Computed values

We ran DFT (r2SCAN) on a N substitutional on O (N_O) (site 1 of 3) in rhombohedral ordered Mg0.6Zn0.4O (No. 166) (1 in every 20 substituted) and found that its total magnetization of the cell is 1 Bohr magnetons and its highest spin magnetic moment among all atomic sites is 0.495 Bohr magnetons. When a neutral Ga vacancy (V_Ga) (site 3 of 4) in trigonal ordered GaTe0.25Se0.25S0.5 (No. 156) (32-atom simulation cell) is calculated with DFT (LDA) (remark: doubtful: the moment doesn't fit the electron count, so bands are partly filled on this k-mesh), the total magnetization of the cell is 0.626 Bohr magnetons and the highest spin magnetic moment among all atomic sites is 0.069 Bohr magnetons.